* cubic SrLaAgGe in #216: LAK (remark: doubtful) electronic density of states near the Fermi level (within about 0.2 eV) 0.395 states/eV per atom, average v_F 3.622 10⁵ m/s
* orthorhombic RuSi (ruthenium monosilicide) in #71: PBEsol electronic density of states near the Fermi level (within about 0.2 eV) 0.413 states/eV per atom, average v_F 4.402 10⁵ m/s
* hexagonal Sb₂Te: vdW-DF electronic density of states near the Fermi level (within about 0.2 eV) 0.074 states/eV per atom
* orthorhombic Nb₅Ga in #65: r²SCAN electronic density of states near the Fermi level (within about 0.2 eV) 0.842 states/eV per atom
* hexagonal Mg₃Sc₃Pt₂ in #189: PBEsol (remark: doubtful) electronic density of states near the Fermi level (within about 0.2 eV) 0.729 states/eV per atom
* tetragonal W₃IrPt₂ in #123, at the lattice parameters of Nb₃IrPt₂: rev-vdW-DF2 electronic density of states near the Fermi level (within about 0.2 eV) 0.783 states/eV per atom
* YMoSn in P4/nmm: PBEsol electronic density of states near the Fermi level (within about 0.2 eV) 0.983 states/eV per atom
* orthorhombic Ti₅Ru in #65, +2% uniaxial deformation along [100]: r²SCAN+SOC electronic density of states near the Fermi level (within about 0.2 eV) 1.129 states/eV per atom, elastic strain energy 3.633 meV atom⁻¹, axial stress under uniaxial loading (tensile positive) 3.654 GPa
* TiRu2Al3 in P4/mmm, on the lattice of TiCo2Al3: vdW-DF-cx electronic density of states near the Fermi level (within about 0.2 eV) 0.785 states/eV per atom
* trigonal Zr₃SSeTe₄ in #156, +2% equibiaxial strain in (0001), other strain components zero: r²SCAN+rVV10 electronic density of states near the Fermi level (within about 0.2 eV) 0.117 states/eV per atom, elastic strain energy 6.980 meV atom⁻¹, average in-plane normal stress (+ tensile, − compressive) 2.018 GPa
* tetragonal Co₄Si in #87, -0.5% uniaxial deformation along [001]: PBEsol electronic density of states near the Fermi level (within about 0.2 eV) 1.307 states/eV per atom, spin polarization around the Fermi energy -44.57 %, largest atomic spin magnetic moment 1.081 μ_B, elastic strain energy 0.135 meV atom⁻¹, axial stress under uniaxial loading (tensile positive) -0.965 GPa
* Ni3Ga2Al in P4/mmm: PBEsol electronic density of states near the Fermi level (within about 0.2 eV) 0.431 states/eV per atom, Drude plasma energy ħω_p averaged over directions 6.821 eV, ħω_p,ab 6.971 eV, Drude ħω_p (c-axis component) 6.511 eV, directionally averaged resistivity–mean free path product 7.670 10⁻¹⁶ Ω m², basal-plane resistivity scaling figure of merit (ρ_0λ) 7.434 10⁻¹⁶ Ω m²